[optB86b-vdW on r2SCAN geometries] TiN (Fm-3m), V on Ti's site: local magnetic moment on V = 0 μB
[r2SCAN+rVV10] a 5-atom W cluster on bare NiAl(110), unreacted with the surface (remark: this method missed its lab check; rests on an intact structure that is metastable against reacting with the surface): ΔE(upright or heaped − flat-lying) = -0.44 eV
[r2SCAN meta-GGA] silicon carbide (F-43m), C interstitial at the C-terminated core of the Lomer dislocation (pure edge), Burgers vector 1/2⟨110⟩, line along ⟨110⟩, glide plane (001), core structure: 5/7 ring, one defect per 12.3 Å of line (remark: this method missed its lab check in Si; may be much too strong, as the cell's other dislocations add to the shear; the crystal between the cell's cores is strongly sheared): binding energy to the dislocation (positive = attractive) at a Fermi level 0.34 eV above the VBM = 2.68 eV, binding energy to the dislocation (positive = attractive) at a Fermi level 1.66 eV above the VBM = 3.27 eV
[r2SCAN ΔSCF on r2SCAN+rVV10 geometries] bare Cu(111) surface, N atom (bonded to 2 C and Ge, and to Cu of the surface) of intact adsorbed Ge(NMe2)4, adsorbate coverage of 1.14 per nm² (remark: not checked against measurements): initial-state part of the N 1s shift (relative to N bonded to 2 C and Ge in gaseous Ge(NMe2)4, after adding the adsorbate-free surface's work function) = 2.75 eV
[r2SCAN meta-GGA] ruthenium monosilicide (Pm-3m), interstitial copper diffusion: q_Bader(Cu) at the transition state = -0.55 e, m_Cu at the TS = 0 μB, V_rel (saddle point) = 21.7 Å^3, shortest Cu-Si interatomic distance at the saddle point = 2.00 Å, shortest Cu-Ru interatomic distance at the saddle point = 2.25 Å
[r2SCAN+rVV10 on r2SCAN geometries] clean amorphous InGaZnO4 surface, one impact of a neutral 5 eV H atom, normal incidence, aimed 0.1 Å from the highest In atom, on a line passing 1.69 Å from O at the top and 0.10 Å from In 1.2 Å below the top, slab at 0 K, at the moment of greatest force on the projectile (remark: not checked against measurements; one trajectory, not a mean; a learned potential made the glass): potential energy relative to the slab at rest and the projectile at infinity = 4.89 eV
[DFT (PBEsol)] Li-P co-doped h-BN-like AlN (4.17% Li, 4.17% P of cation sites), constrained to be planar, cell and ions relaxed to zero stress, single Al44Li2P2N48 SQS cell (remark: not checked against measurements): a = 3.295 Å, c = 4.135 Å
[r2SCAN on HSE06 geometries] wurtzite AlN (P63mc), Ti on Al's site, charge -1, spin 1, about C3v symmetry, nucleus: Ti with 4 N at 2.07 to 2.22 Å, part of the defect and with the most spin: Voronoi spin population of the atom = 1.548 electrons
[HSE06 hybrid DFT] diamond (carbon), Cd_C defect, charge 0, spin 1, about C3v symmetry, nucleus: C with 3 C at 1.49 Å and 1 Cd at 1.89 Å, 3.15 Å from the atom with the most spin: ¹³C hyperfine tensor eigenvalue with the smallest absolute value = -3.58 MHz, A(¹³C) principal value (second largest in magnitude) = -3.58 MHz, largest-magnitude principal value of the ¹³C hyperfine tensor = -5.74 MHz, core-polarization correction to the ¹³C Fermi-contact hyperfine coupling = 0.29 MHz
[TASK] NH-decorated oxygen vacancy close to the a-SiO2/a-InGaZnO4 interface in model 2, a-InGaZnO4 side of interface 1, d = 0.5 Å (remark: one site in one model; shallow levels aren't counted; the passivant doesn't stay bonded at the defect; includes a wider rearrangement of the stack; a more oxidized form may be more stable; a charge that is stable in HSE06 wasn't tried in r2SCAN): stable charge state at the a-InGaZnO4 VBM = 6 e
[DFT (PBEsol)] hydroxyl-covered (0001) face of alpha-Al2O3 with 15.3 bridged OH groups/nm², band of the Al-O stretch of OH bonded to two Al (one mode per cell) at the reacting site after the step O-SiMe3* + AlMe3 → O-AlMe2* + SiMe4 (earlier: SiMe3(NMe2) binds at O-H and loses NMe2 as HNMe2), supercell cross-section 1.4 nm² (remark: the product may have lower forms): average bond length for the stretching mode = 1.820 Å
[DD-r2SCAN] wurtzite gallium(III) nitride, Be_Ga-Va_Ga pair, net spin moment: 2 μB for charge 0, 3 μB for charge -1 (remark: the same atoms are lower as another defect; may be a broken-symmetry spin state; the spin is unsure): trap level Et − Ev (0/-) = 1.36 eV, trap depth Ec − Et (0/-) = 2.33 eV
[r2SCAN+rVV10] F2 adsorbed on amorphous HfO2 with 6.7 F per nm², coverage 0.84 per nm², intact (remark: partly dissociated, with a bond stretched by over 18%; one small patch, and a learned potential made the glass; the surface is metastable, as it has a lower form; at best metastable, as a reacted form is lower in r2SCAN+rVV10): length of the shortest adsorbate-to-surface F-Hf bond = 2.25 Å, maximum adsorption-induced F–F bond length change = 0.256 Å
[ωB97M-V with measured sublimation enthalpies] net reaction PtF6 (gas) + 3 H2O (gas) ⟶ Pt (solid) + 3/2 O2 (gas) + 6 HF (gas) (remark: this method missed its lab check): ΔH_298K for the reaction = -3.84 eV
[r2SCAN ΔSCF on r2SCAN+rVV10 geometries] pristine anatase TiO2(101), surface Ti atom (bonded to 5 O, and to N of the adsorbate; 0.8 Å below the adsorbate-free surface's top heavy atom) beside intact adsorbed N2O, adsorbate coverage of 0.86 per nm² (remark: less sure for a transition metal in a compound): EB(Ti 2p3/2) − EB(substrate Ti 2p3/2) = -0.02 eV, initial-state contribution to the Ti 2p3/2 core-level shift relative to the substrate peak = -0.26 eV, final-state contribution to the Ti 2p3/2 core-level shift relative to the substrate peak = 0.24 eV
[r2SCAN+rVV10 with HSE06 band edges + a hydrogenic model with r2SCAN's band mass] ordered GeSe0.75S0.25 (P-1), P_S defect, atomically ordered alloy, growth limit most favourable to defect formation, phosphorus and sulfur chemical potentials of -0.09 and -0.6 eV, respectively, measured from the elements (remark: not checked against measurements): formation energy at the VBM for charge state 0 = 1.08 eV